compound, symmetry, method, result, observed
tetragonal CuIn2AsTe2, "I-4m2, No. 119", r2SCAN+rVV10, density 5.90 g/cm³; energy above competing phases 2 meV/atom; cohesive energy 3.25 eV/atom, -
La2UO6, Cc, r2SCAN, density 7.18 g/cm³; energy above competing phases 34 meV/atom; cohesive energy 7.01 eV/atom, -
TlHo2(AsO4)3, C2/c, r2SCAN+rVV10, density 7.68 g/cm³; energy above competing phases 1 meV/atom, -
trigonal Sc8Co12ZnSi3, "P-3m1, No. 164", r2SCAN, density 6.01 g/cm³; energy above competing phases 12 meV/atom; cohesive energy 4.81 eV/atom; states at Fermi level 0.61 per eV per atom, -
K3Sr16Sm5SbAsS22, P1, r2SCAN+rVV10, density 4.03 g/cm³; energy above competing phases 29 meV/atom, -
spinel trizirconium tetranitride, -, r2SCAN, density 5.73 g/cm³; energy above competing phases 43 meV/atom; cohesive energy 6.93 eV/atom, "Zr3N4 (cubic (c-Zr3N4), I-43d): density = 7.15 g/cm³"
monoclinic Ba16Ni15MnO32, "P2/m, No. 10", r2SCAN+U, density 6.00 g/cm³; energy above competing phases 42 meV/atom, -
Gd6CrO12, R-3, r2SCAN, density 7.58 g/cm³; energy above competing phases 101 meV/atom; cohesive energy 6.51 eV/atom, -
orthorhombic SiO(SO4), "P212121, No. 19", r2SCAN, density 3.10 g/cm³; energy above competing phases 76 meV/atom; cohesive energy 5.00 eV/atom, -
SbSe2, C2/m, r2SCAN+rVV10, density 5.27 g/cm³; energy above competing phases 25 meV/atom; cohesive energy 2.95 eV/atom, -
hexagonal TaW3C4, "P63/mmc, No. 194", r2SCAN, density 15.15 g/cm³; energy above competing phases 122 meV/atom; cohesive energy 7.97 eV/atom; states at Fermi level 0.22 per eV per atom, -
orthorhombic ordered Ga0.75Al0.25N, "Pmn21, No. 31", r2SCAN, density 5.45 g/cm³; cohesive energy 4.80 eV/atom, -
La3Nd2Ge3, P63/mcm, r2SCAN, density 6.43 g/cm³; energy above competing phases 37 meV/atom; states at Fermi level 0.67 per eV per atom, -
rhombohedral PbMg3Ti4O12, "R-3, No. 148", r2SCAN, density 4.64 g/cm³; energy above competing phases 12 meV/atom; cohesive energy 6.09 eV/atom, -
hexagonal LaRhSn, "P-62m, No. 189", r2SCAN, density 8.66 g/cm³; energy above competing phases -56 meV/atom; cohesive energy 5.15 eV/atom; states at Fermi level 0.83 per eV per atom, -
trigonal Se2S7, "P31, No. 144", r2SCAN+rVV10, density 2.56 g/cm³; cohesive energy 2.95 eV/atom, -
triclinic Si2P2H7, "P-1, No. 2", r2SCAN, density 1.21 g/cm³; energy above competing phases 56 meV/atom; cohesive energy 2.97 eV/atom, -
hexagonal WRe2C2, "P63/mmc, No. 194", r2SCAN, density 17.40 g/cm³; energy above competing phases 26 meV/atom; cohesive energy 7.75 eV/atom; states at Fermi level 0.23 per eV per atom, -
trigonal Y2NiSiCl2, "P3m1, No. 156", r2SCAN+rVV10, density 4.17 g/cm³; energy above competing phases -75 meV/atom; cohesive energy 5.22 eV/atom; states at Fermi level 0.30 per eV per atom, -
orthorhombic Mg7Cd3Zn2As8, "Pmm2, No. 25", r2SCAN, density 4.34 g/cm³; energy above competing phases 24 meV/atom; cohesive energy 2.58 eV/atom, -
tetragonal Li4RhH5, "I4/m, No. 87", r2SCAN, density 2.84 g/cm³; cohesive energy 2.80 eV/atom; states at Fermi level 0.142 per eV per atom, "Li4RhH5 (orthorhombic, Cmcm): density = 2.895 g/cm³ (single crystal, X-ray density from unit cell, single-crystal X-ray diffraction)"
trigonal Ti9O2N4, "P-3c1, No. 165", r2SCAN, density 5.17 g/cm³; energy above competing phases 42 meV/atom; cohesive energy 6.31 eV/atom; states at Fermi level 0.42 per eV per atom, -
ScGeSb, P4/nmm, r2SCAN, density 6.18 g/cm³; energy above competing phases 212 meV/atom; cohesive energy 4.02 eV/atom; states at Fermi level 0.58 per eV per atom, -
FeNi3Pd2, C2/m, r2SCAN, density 9.88 g/cm³; energy above competing phases 100 meV/atom; cohesive energy 4.48 eV/atom; states at Fermi level 0.80 per eV per atom, -
monoclinic BeV2O4, "P21/c, No. 14", r2SCAN+U, density 4.40 g/cm³; energy above competing phases 6 meV/atom, -
Bi12CdO20, I23, r2SCAN, density 9.31 g/cm³; energy above competing phases 59 meV/atom; cohesive energy 3.78 eV/atom; states at Fermi level 0.56 per eV per atom, -
cubic WGa4, "Im-3m, No. 229", r2SCAN, density 7.70 g/cm³; energy above competing phases -91 meV/atom; cohesive energy 3.96 eV/atom; states at Fermi level 0.04 per eV per atom, -
monoclinic Cs12O3Te2, "Pm, No. 6", r2SCAN, density 3.48 g/cm³; energy above competing phases 40 meV/atom; cohesive energy 2.29 eV/atom; states at Fermi level 0.16 per eV per atom, -
AgAuV2O6, C2/c, r2SCAN+U, density 5.61 g/cm³; energy above competing phases 56 meV/atom, -
trigonal Zn10Sn3O13, "P-3m1, No. 164", r2SCAN, density 5.24 g/cm³; energy above competing phases 44 meV/atom; cohesive energy 3.90 eV/atom, -
tetragonal TlTi2OTe2, "P4/mmm, No. 123", r2SCAN, density 6.71 g/cm³; energy above competing phases -11 meV/atom; cohesive energy 4.54 eV/atom; states at Fermi level 0.18 per eV per atom, -
rhombohedral AcSi3, "R-3m, No. 166", r2SCAN, density 5.99 g/cm³; energy above competing phases 236 meV/atom; cohesive energy 4.60 eV/atom; states at Fermi level 0.44 per eV per atom, -